First-principles data

Within r²SCAN+rVV10, InMgYTe3 [#63] is found to have an average QTAIM charge of Y of 1.85 e, an average QTAIM charge of Mg of 1.59 e, an average QTAIM charge of In of 0.59 e and an average QTAIM charge of Te of -1.34 e.